According to r2SCAN+rVV10+SOC, trigonal La3N2S [P-3m1, trigonal] has a cell volume per atom of 20.5 Å³/atom.